Formula	System	Functional	Remark	Initial-state O 1s binding-energy shift (relative to its element's mean in the defect-free film) [eV]	Initial-state O 1s binding-energy shift (relative to the same atom without the defect) [eV]
InGaZnO4 quenched into the amorphous state at 3 K ps⁻¹	O atom (bonded to 2 In, 1 Ga and 1 Zn; 3.39 Å from the defect) at an O vacancy (charge 0; the missing O was bonded to 1 Ga and 2 Zn; nearest metals Zn at 1.5 Å, Ga at 1.7 Å, Zn at 1.9 Å, Zn at 3.2 Å and Zn at 3.5 Å)	r²SCAN	not checked against measurements; a learned potential made the glass; with the core hole its sign may differ	0.20	0.03
amorphous Ga2O3	O atom (bonded to 3 Ga; 3.35 Å from the defect) at an O vacancy holding one H (charge +1; as H on metal; the missing O was bonded to 3 Ga; nearest metals Ga at 1.7 Å, Ga at 1.8 Å, Ga at 2.4 Å, Ga at 3.0 Å and Ga at 3.1 Å)	r²SCAN	not checked against measurements; a learned potential made the glass; includes a lasting rearrangement of the glass; without the cell's charged background, about 0.2 eV higher per unit of positive charge; with the core hole its sign may differ	-0.77	-0.40